monoclinic VHP2O7 [P2_1]; r2SCAN+U; magnetisation 0.18 T
rhombohedral YHf2Zn9 [R-3m]; DFT (r2SCAN); magnetisation 0.11 T; spin polarisation at Fermi level -14 %
trigonal Ce2GeCl2 [P-3m1]; r2SCAN+rVV10; magnetisation 0.16 T
AgCu2MnS4 [I-42m]; DFT (r2SCAN); magnetisation 0.15 T; spin polarisation at Fermi level 97 %
trigonal RbCaNpBr6 [P-31c]; r2SCAN+rVV10; magnetisation 0.14 T
Co8Rh2Pt [C2/m]; DFT (r2SCAN); magnetisation 1.57 T; spin polarisation at Fermi level -67 %
Mn3Rh3Se8 [R-3m]; DFT (r2SCAN); magnetisation 0.16 T; spin polarisation at Fermi level 100 %
BaY2Mg9 [R-3m]; DFT (r2SCAN); magnetisation 0.016 T; spin polarisation at Fermi level 8 %